## Sc7Ge2Te2 [Imm2], +1.5% uniaxial deformation along [001]
r2SCAN results
computed band gap: 0.0 eV

## Ta2FeCu [P4/mmm], same cell size and shape as Hf2FeCu
HSE06 results
computed band gap: 0.0 eV